Computed values

* Ca$_{6}$As$_{2}$NS in P2$_{1}$/c: r²SCAN mean Bader atomic volume of calcium 15.3 Å^3, mean Bader atomic volume of arsenic 47.5 Å^3, mean Bader atomic volume of nitrogen 22.5 Å^3, mean Bader atomic volume of sulfur 33.8 Å^3
* SrAl$_{3}$Si in I4mm: r²SCAN nearest-neighbour Al–Si distance 2.56 angstrom, nearest-neighbour Sr–Si distance 3.40 angstrom
* C11H11IN2O2 in P-1: r2SCAN with spin–orbit coupling spin splitting of the valence band 0.00 meV, valence-band spin-splitting strength α$_{v}$ 0.00 eV Å, conduction-electron spin splitting 0.00 meV, CB spin-splitting coefficient α 0.00 eV Å
* KPuO$_{2}$ in R$\bar{3}$m: r2SCAN shifted to the HSE06 gap refractive index for 589 nm light polarised normal to the c axis 3.08, refractive index along the c axis at 589 nm 2.10
* Sr$_{6}$Rh$_{2}$Pd in P$\bar{3}$1m: r²SCAN average Sr Bader charge 1.13 e, average Rh Bader charge -2.30 e, average Pd Bader charge -2.20 e
* Cu$_{6}$GaGe in P$\bar{6}$m2: r²SCAN (remark: metallic, and in good metals electrons carry most of the heat) Wiedemann–Franz estimate of κ$_{e}$ at T = 300 K 110 W m⁻¹ K⁻¹, B/G 2.79, longitudinal wave velocity 4.93 km/s, shear-wave speed c$_{s}$ 2.43 km/s, mean sound velocity v$_{m}$ 2.73 km/s, Θ$_{D}$ 352 K, minimum lattice thermal conductivity 1.0 W m⁻¹ K⁻¹
* HgOsBr6 in C2/c: HSE calculated E$_{g}$ (direct) 1.85 eV
* K$_{3}$LiZn$_{2}$F$_{9}$ in P$\bar{3}$m1: r²SCAN number of electrons in occupied 3p states per K atom 6.0, E$_{F}$-referenced center of mass of the occupied K 3p partial DOS -9.90 eV, number of electrons in occupied 3d states per Zn atom 9.8, E$_{F}$-referenced center of mass of the occupied Zn 3d partial DOS -4.07 eV, number of electrons in occupied 2p states per F atom 5.8, E$_{F}$-referenced center of mass of the occupied F 2p partial DOS -1.99 eV